Calculated properties

compound	symmetry	theory	remark	formation energy [eV/atom]
Mo$_2$NbP$_4$Ta	Amm2, No. 38	AM05	doubtful: it includes the strain energy of another functional's geometry	-0.88